r2SCAN+rVV10 gives orthorhombic TaO2I (space group Cmcm, No. 63) (300 K) a median speed of heat-carrying phonons along the highest-κ direction of 4.2 km/s and a median heat-carrier lifetime in the most thermally conductive direction of 7.0 ps.

r2SCAN+rVV10 gives rhombohedral HfNCl (hafnium nitride chloride) (space group R-3m, No. 166) (600 K) a median speed of heat-carrying phonons along the highest-κ direction of 2.3 km/s and a median heat-carrier lifetime in the most thermally conductive direction of 5.4 ps.